When NiCa6NaGe2O12 [R32] is calculated with r²SCAN, the formation energy is -2.53 eV per atom. We ran r2SCAN+rVV10 on Tm2GeTe4 [P4122] and found that its formation energy is -1.13 eV per atom. When Ru2TeO6 [P42/mnm] is calculated with HSE, the formation energy is -1.00 eV per atom. When ReGaI6 [R3m] is calculated with r2SCAN+rVV10, the formation energy is -0.25 eV per atom.